DFT results

1. bare TiN(100) against amorphous SiO₂ terminated by 4.1 OH per nm², initial uptake of tricarbonyl(trimethylenemethane)ruthenium after the inhibitor ethanol (100 Pa; a layer with a one-molecule gap in each cell wherever it stays), precursor partial pressure 10 Pa: transition-state theory on r2SCAN+rVV10 (no better than guessing on published processes) (remark: this method missed its lab check on sticking probabilities; first steps on ideal surfaces, not a film's selectivity; one patch of a glass that a learned potential made; the limits are for a further step that takes 1 s or no time; the reference surface relaxed to a lower form; the slab has a lower form; this approach missed its lab check on selectivity; uptake on TiN(100) may be too low) lower-bound estimate of the decadic logarithm of the uptake-rate ratio of TiN(100) to SiO₂ at 150 °C -19.6, lower-bound estimate of the decadic logarithm of the uptake-rate ratio of TiN(100) to SiO₂ at 250 °C -18.1, lower-bound estimate of the decadic logarithm of the uptake-rate ratio of TiN(100) to SiO₂ at 350 °C -17.1, upper bound of the log10 uptake-rate ratio of TiN(100) to SiO₂ at 150 °C -10.5, upper bound of the log10 uptake-rate ratio of TiN(100) to SiO₂ at 250 °C -7.2, upper bound of the log10 uptake-rate ratio of TiN(100) to SiO₂ at 350 °C -4.1